First-principles data

When SrNi₂Sb₂ (space group I4/mmm) is calculated with HSE12, the calculated band gap is 0.00 eV.
We ran DFT-PBEsol on AuAg₄ (space group I4/mmm) and found that its formation energy is -0.03 eV per atom.
When Li₂HSbS₄ (space group P1) is calculated with MACE-MPA-0 (machine-learned potential), the bulk modulus is 17 GPa.
When Pt₃PdGe₄ (space group Pm) (on the lattice of Pt3NiGe4) is calculated with DFT-PBEsol, the density of states within about 0.2 eV of the Fermi level is 0.247 states/eV per atom, the shear modulus (Hill average) is 69.53 GPa, the Young's modulus (Hill average) is 186.7 GPa, the Poisson's ratio (Hill average) is 0.343, the longitudinal speed of sound in a polycrystal is 4.694 km/s and the transverse speed of sound in a polycrystal is 2.295 km/s.
When ordered Cd₀.₂₅Hg₀.₂₅Zn₀.₅Te (space group Cm) is calculated with Stillinger-Weber (force field), the lowest optical phonon at the zone centre (negative if imaginary) is 47.04 cm⁻¹.
We ran DFT-PBEsol on TaMnPd₆ (space group P4/mmm) (at 10 GPa) and found that its volume is 14.0 Å³ per atom.
We ran DFT-PBEsol on VW₂Si₆ (space group Immm) (at 12 GPa) and found that its volume is 12.5 Å³ per atom.
When AgAlTe₂ (space group I4̄2d) (-3% biaxial strain in the (100) plane) is calculated with PET-MAD-S 1.6+D3(BJ) (machine-learned potential), the energy relative to the unstrained cell is 8.359 meV/atom and the mean in-plane stress, positive in tension is -1.486 GPa.
When a nanosheet of GeSb₂Te₄ (-2% uniaxial strain along a shortest lattice vector) is calculated with HSE06@PBE, the calculated smallest direct gap is 0.700 eV.
We ran SevenNet-0 (machine-learned potential) on Ag9Li (space group P4/m) and found that its bulk modulus is 80 GPa.
We ran TASK on Rb₃ReO₄ (space group Imm2) (remark: doubtful) and found that its hole mass (harmonic mean over directions) is 6.132 m_e.
When CoNiAgCu (space group Pmm2) is calculated with SevenNet-0 (machine-learned potential), the shear modulus (Hill average) is 33.26 GPa, the Young's modulus (Hill average) is 92.12 GPa, the Poisson's ratio (Hill average) is 0.385, the longitudinal speed of sound in a polycrystal is 4.380 km/s, the transverse speed of sound in a polycrystal is 1.894 km/s and the elastic Debye temperature is 271.3 K.